First-principles data

[r2SCAN] Ru5CoSc6 in Immm, orthorhombic: mass per unit volume = 7.12 g cm⁻³, signed distance to the hull of all other phases (positive above) = 6 meV/atom, cohesive energy per atom = 5.55 eV/atom, total DOS at the Fermi energy = 0.64 per eV per atom
[r2SCAN+U] CrCaF5 in C2/c, monoclinic: mass per unit volume = 3.14 g cm⁻³, signed distance to the hull of all other phases (positive above) = 7 meV/atom
[r2SCAN] In4Ag11Mg9 in Cmmm, orthorhombic: mass per unit volume = 6.77 g cm⁻³, signed distance to the hull of all other phases (positive above) = 37 meV/atom, cohesive energy per atom = 2.50 eV/atom, total DOS at the Fermi energy = 0.24 per eV per atom
[r2SCAN] PdBaO3 in Pm-3m, cubic: mass per unit volume = 7.25 g cm⁻³, signed distance to the hull of all other phases (positive above) = 181 meV/atom, cohesive energy per atom = 4.41 eV/atom, total DOS at the Fermi energy = 0.89 per eV per atom